Calculated properties

According to hybrid DFT (HSE06), Sn2BAs in Cmcm, no. 63 has a near-Fermi-level density of states (DOS, window half-width ≈ 0.2 eV) of 0.386 states/eV per atom.

At the DFT (PBEsol) level, β-zirconium monosilicide in Cmcm, no. 63 shows a near-Fermi-level density of states (DOS, window half-width ≈ 0.2 eV) of 0.268 states/eV per atom and an average Fermi velocity of 4.922 10⁵ m/s.

At the MGGAC level, FeRh4AgGa2 in P4/mmm, no. 123 shows a near-Fermi-level density of states (DOS, window half-width ≈ 0.2 eV) of 0.370 states/eV per atom, a spin polarization near the Fermi level of -33.28 % and a largest single-site spin moment (m_max) of 3.446 μB.

At the DFT (r2SCAN) level, TaSnSe2 in P63/mmc shows a near-Fermi-level density of states (DOS, window half-width ≈ 0.2 eV) of 0.357 states/eV per atom, an isotropic shear modulus μ (Hill approximation) of 29.16 GPa, an E_VRH of 76.52 GPa, a c11 of 141.7 GPa, a c12 of 40.08 GPa and a c13 of 19.83 GPa.

At the hybrid DFT (HSE06) level, Zr4NbC5 in I4/m shows a near-Fermi-level density of states (DOS, window half-width ≈ 0.2 eV) of 0.158 states/eV per atom.

According to DFT (r2SCAN), Co2B3 in P63/mmc has a near-Fermi-level density of states (DOS, window half-width ≈ 0.2 eV) of 0.443 states/eV per atom.

According to DFT (r2SCAN), Cr7Pt in I4/mmm, no. 139 (remark: doubtful) has a near-Fermi-level density of states (DOS, window half-width ≈ 0.2 eV) of 0.487 states/eV per atom, a spin polarization near the Fermi level of 80.83 % and a largest single-site spin moment (m_max) of 3.114 μB.

According to DFT (PBEsol), CoIn4 in Im-3m has a near-Fermi-level density of states (DOS, window half-width ≈ 0.2 eV) of 0.894 states/eV per atom, a largest single-site spin moment (m_max) of 0.000 μB and a spin polarization near the Fermi level of -25.36 %.

According to DFT (PBEsol), BaBiSeS in R3m, no. 160 (with the lattice vectors of CaBiSeS) has a near-Fermi-level density of states (DOS, window half-width ≈ 0.2 eV) of 0.516 states/eV per atom and an average Fermi velocity of 4.518 10⁵ m/s.

According to DFT (PBEsol), ditungsten boride in I4/mcm, no. 140 (shear strain of +5.4% between the [001] and [100] directions) has a near-Fermi-level density of states (DOS, window half-width ≈ 0.2 eV) of 0.544 states/eV per atom, a strain energy of 17.93 meV per atom and a shear stress σ_s of 8.834 GPa.

According to OFR2, Hf2RhHg3 in P4mm, no. 99 has a near-Fermi-level density of states (DOS, window half-width ≈ 0.2 eV) of 0.535 states/eV per atom.

According to hybrid DFT (HSE06), La2AuHgSi2 in P-6m2, no. 187 has a near-Fermi-level density of states (DOS, window half-width ≈ 0.2 eV) of 0.506 states/eV per atom.

At the vdW-DF2 level, Ag7Ge in Fm-3m, no. 225 (+1% biaxial strain in (001), no Poisson relaxation) shows a near-Fermi-level density of states (DOS, window half-width ≈ 0.2 eV) of 0.284 states/eV per atom.

At the DFT (LDA) level, NiAs-type PtSn in P63/mmc (+3.6% shear strain between [11-20] and [1-100]) shows a near-Fermi-level density of states (DOS, window half-width ≈ 0.2 eV) of 0.385 states/eV per atom, an average Fermi velocity of 9.311 10⁵ m/s, a strain energy of 1.221 meV per atom and a shear stress σ_s of 0.689 GPa.

According to DFT (PBEsol), MgScAl6 in P4/mmm, no. 123 (+1% biaxial strain in (001), no Poisson relaxation) has a near-Fermi-level density of states (DOS, window half-width ≈ 0.2 eV) of 0.430 states/eV per atom, a strain energy of 2.120 meV per atom and an average in-plane normal stress (+ tensile, − compressive) of 1.826 GPa.

According to vdW-DF-cx, V2NiRh in Cmcm, no. 63 has a near-Fermi-level density of states (DOS, window half-width ≈ 0.2 eV) of 1.096 states/eV per atom.

At the DFT (PBEsol) level, Pt2ZnGa2 in P-3m1, no. 164 shows a near-Fermi-level density of states (DOS, window half-width ≈ 0.2 eV) of 0.290 states/eV per atom, an isotropic shear modulus μ (Hill approximation) of 47.79 GPa, an E_VRH of 130.2 GPa, a c11 of 213.8 GPa, a c12 of 118.9 GPa and a c13 of 122.2 GPa.

According to MS0, γ-MoNi3 ((001) plane strained biaxially by +1.6%) has a near-Fermi-level density of states (DOS, window half-width ≈ 0.2 eV) of 0.751 states/eV per atom.

According to DFT (r2SCAN), dhcp aluminum in P6_3/mmc, no. 194 has a near-Fermi-level density of states (DOS, window half-width ≈ 0.2 eV) of 0.362 states/eV per atom and an average Fermi velocity of 13.54 10⁵ m/s.

According to TM, Co3Cu3Sn2 in Pmmm has a near-Fermi-level density of states (DOS, window half-width ≈ 0.2 eV) of 0.769 states/eV per atom, a spin polarization near the Fermi level of -36.20 % and a largest single-site spin moment (m_max) of 1.338 μB.

At the DFT (r2SCAN) level, Rb2CuNiCl6 in P-3m1, no. 164 (remark: doubtful: the average over energy may be far from the value at the Fermi level itself, and can even change the other way) shows a near-Fermi-level density of states (DOS, window half-width ≈ 0.2 eV) of 0.471 states/eV per atom.

According to DFT (PBEsol), D019 Fe3Ga in P63/mmc (-1% biaxial strain in the (0001) plane) has a near-Fermi-level density of states (DOS, window half-width ≈ 0.2 eV) of 0.796 states/eV per atom, a spin polarization near the Fermi level of 14.80 %, a largest single-site spin moment (m_max) of 2.116 μB, a strain energy of 3.093 meV per atom and an average in-plane normal stress (+ tensile, − compressive) of -3.983 GPa. As measured, unstrained Fe3Ga (Fm-3m) has an ordered moment of 1.5 μB (for Fe, 298 K, site A).

At the DFT (PBEsol) level, FeCoNi2 in Imm2, no. 44 shows a near-Fermi-level density of states (DOS, window half-width ≈ 0.2 eV) of 0.976 states/eV per atom, an average Fermi velocity of 2.896 10⁵ m/s, a spin polarization near the Fermi level of -66.66 % and a largest single-site spin moment (m_max) of 2.499 μB.

According to DFT (PBEsol), HfCu4Zn in F-43m has a near-Fermi-level density of states (DOS, window half-width ≈ 0.2 eV) of 0.194 states/eV per atom, an isotropic shear modulus μ (Hill approximation) of 71.94 GPa, an E_VRH of 186.9 GPa, a c11 of 227.6 GPa, a c12 of 118.7 GPa and a c44 of 86.70 GPa.